DFT results

crystal & system & functional & remark & ⁹¹Zr isotropic hyperfine coupling constant [MHz] \\
\hline
monoclinic ZrO2 & (Sc_Zr–Al_Zr) defect complex, charge -1, spin 1/2, about C1 symmetry, nucleus: Zr with 7 O at 2.05 to 2.30 Å, 4.76 Å from the atom with the most spin & DD-PBE0 on HSE06 geometries & this charge is never the stable one; the isotropic part is numerically unsure by about 3 MHz; the isotropic part lacks core polarization & -0.20 \\